DFT results

Compound	Space group	Case	Theory	Remark	Result
La4Lu2O9	P3m1	-	hybrid DFT (HSE06)	doubtful	orientationally averaged effective hole mass (harmonic average) 5.630 m0
rhombohedral Cd₂S₃SeZn₂	R3m, #160	-	PET-OMAD-S (machine-learned potential)	without LO-TO splitting	highest phonon wavenumber at q = 0 (without LO–TO splitting) 324 cm⁻¹
orthorhombic Ni₃PdSi₄	Amm2, #38	under biaxial strain of +1% in the (100) plane	SevenNet-0 (machine-learned potential)	-	average volume per atom 12.4 Å³/atom
monoclinic MgSn₂	C2/m, #12	in the InSn₂ lattice	HISS	-	DOS near E_F (about ±0.2 eV) 0.463 states/eV per atom; mean Fermi velocity ⟨v_F⟩ 10.70 10⁵ m/s
TaPd	P4/nmm	+0.8% uniaxial strain along [100]	SevenNet-0 (machine-learned potential)	-	min. optical phonon freq. at Γ (imag. as negative) 85.80 cm⁻¹
trigonal S₂Se₄Sn₂Zr	P-3m1, #164	-	DFT (LDA)	-	formation energy -0.74 eV/atom
Heusler InNi₂Ti	-	-	GAM	without LO-TO splitting	highest phonon wavenumber at q = 0 (without LO–TO splitting) 244 cm⁻¹
cubic Hf₃O₈Sn	P-43m, #215	-	SOGGA11	-	average volume per atom 11.0 Å³/atom